optB88-vdW on rev-vdW-DF2 geometries gives an ordered monolayer of the alcohol C12H26O (R-OH → RO* + ½ H2, R = dodecyl) on bare (111)-oriented silver surface (4.63 molecules/nm², 1 per cell) (remark: not checked against measurements; noisy by about 0.05 eV) a substrate work function before coating of 4.80 eV.